Computed values

sinoite (disilicon dinitride oxide), vacant O site, charge -1, spin 1/2, about C1 symmetry, nucleus: O with 2 Si at 1.63 Å, 3.64 Å from the atom with the most spin / hybrid DFT (HSE06) / net p spin on the atom (in its PAW sphere) 0.015 electrons
monoclinic HfO2 [P21/c], C on O's site next to F on O's site, charge 0, spin 1/2, on the O site with 4 Hf at a mean 2.20 Å and the O site with 3 Hf at a mean 2.08 Å, about C1 symmetry, nucleus: O with 3 Hf at 2.04 to 2.16 Å, 2.99 Å from the atom with the most spin / hybrid DFT (HSE06) (remark: this charge is never the stable one) / net p spin on the atom (in its PAW sphere) 0.016 electrons
theta-Al2O3 [C2/m], vacancy of O, charge -1, spin 1/2, on the O site with 3 Al at a mean 1.79 Å, about Cs symmetry, nucleus: O with 3 Al at 1.81 to 1.86 Å, 4.18 Å from the atom with the most spin, mean of 2 alike / hybrid DFT (HSE06) / net p spin on the atom (in its PAW sphere) 0.014 electrons
α-quartz silica, Nb substitutional on Si, charge -1, spin 1, about C2 symmetry, nucleus: O with 2 Si at 1.60 to 1.63 Å, 3.52 Å from the atom with the most spin, mean of 2 alike / hybrid DFT (HSE06) / net p spin on the atom (in its PAW sphere) 0.002 electrons
beta-Si3N4 [P63/m], Ge on Si's site next to a vacancy of N, charge -2, spin 1/2, on the N site with 3 Si at a mean 1.74 Å, about Cs symmetry, nucleus: N with 2 Si at 1.69 to 1.72 Å and 1 Ge at 2.01 Å, 2.01 Å from the atom with the most spin / hybrid DFT (HSE06) / net p spin on the atom (in its PAW sphere) -0.006 electrons
wurtzite aluminum nitride [P6₃mc], vacant Al site adjacent to a vacant N site, charge +3, spin 3/2, about Cs symmetry, nucleus: N with 4 Al at 1.89 Å, 2.88 Å from the atom with the most spin, mean of 2 alike / hybrid DFT (HSE06) (remark: a state with opposed spins is lower; the ground state is unsure) / net p spin on the atom (in its PAW sphere) 0.033 electrons
magnesium oxide [Fm-3m], vacant Mg site, charge 0, spin 1, about D4h symmetry, nucleus: O with 6 Mg at 2.08 to 2.15 Å, 2.94 Å from the atom with the most spin, mean of 8 alike / hybrid DFT (HSE06) (remark: HSE06, which gave the structure, may spread the hole too far) / net p spin on the atom (in its PAW sphere) 0.025 electrons
ordered Hf₀.₅Zr₀.₅O₂ [Pc], vacant O site, polar orthorhombic phase, Hf and Zr in alternate (001) planes, charge +1, spin 1/2, on the O site with 1 Hf and 2 Zr at a mean 2.11 Å, about C1 symmetry, nucleus: O with 2 Zr at 2.11 to 2.36 Å and 2 Hf at 2.18 to 2.19 Å, 4.5 Å from the atom with the most spin / hybrid DFT (HSE06) / net p spin on the atom (in its PAW sphere) 0.015 electrons